Compound	Symmetry	Case	Functional	Remark	Axial ZFS DSS from the spin-spin interaction alone [MHz]	Magnitude of the transverse zero-field splitting from dipolar spin-spin coupling alone [MHz]
diamond (carbon)	-	Ga_C defect, net charge +1, S = 1 spin state, roughly trigonal (C_3v)	PBEsol on HSE06 geometries	such values missed their lab check; probably depends on the cell's size; not corrected for spin contamination	919	0.00
3C-SiC	F-43m	Mg on Si's site, 3C polytype, charge +1, spin 3/2, about Td symmetry	hybrid DFT (HSE06)	such values missed their lab check; not corrected for spin contamination; values under 150 MHz may be the supercell's	0.00	0.00
BN (boron nitride)	F-43m	(V_B–C_N) defect complex, net charge 0, S = 1 spin state, roughly trigonal (C_3v)	PBEsol on HSE06 geometries	such values missed their lab check; not corrected for spin contamination	3475	0.00